crystal & space group & functional & result & measured \\
\hline
Ti₂SiC & P6₃/mmc & PBEsol+DMFT at 600 K with a fixed double counting, paramagnetic & energy gap from paramagnetic DMFT 0.0 eV; DMFT quasiparticle mass enhancement m*/mb 1.11; Sommerfeld coefficient γ per formula unit from DMFT 4.9 mJ/(mol K²); instantaneous on-site magnetic moment m_inst (DMFT) 1.57 μB; long-lived local magnetic moment (DMFT) 0.09 μB & - \\
Zn₄SiN₄ & Cmcm & r²SCAN & volume per atom 10.8 Å³/atom & - \\
NaAlO2 & Pna21 & r²SCAN & mass per unit volume 2.77 g cm⁻³; cohesive energy 5.40 eV atom⁻¹ & density 2.693 g/cm³ (β) \\
Ba₃Mo₂As₄ & Pm & r²SCAN & mass per unit volume 5.64 g cm⁻³; decomposition energy (negative if stable) 56 meV/atom; cohesive energy 4.13 eV atom⁻¹; N(EF) 0.36 per eV per atom & - \\
Cu₃NiO₆ & C2/m & r2SCAN+U & volume per atom 10.1 Å³/atom & - \\
NiIn₂Sb₃ & P2 & r2SCAN+rVV10 & mass per unit volume 6.34 g cm⁻³; decomposition energy (negative if stable) 46 meV/atom; N(EF) 0.20 per eV per atom & - \\
Li₃Te₂ & C2 & r²SCAN & mass per unit volume 3.73 g cm⁻³; decomposition energy (negative if stable) 20 meV/atom; cohesive energy 2.91 eV atom⁻¹ & - \\
CrP₂N₅ & P2₁/c & r2SCAN+rVV10 & volume per atom 11.2 Å³/atom & - \\